Simulation summary

| crystal | space group | functional | average distance from the O site to its 2 nearest neighbors [Å] |
|---|---|---|---|
| Se₂O | C2 | r2SCAN+D3(BJ) | 1.870 |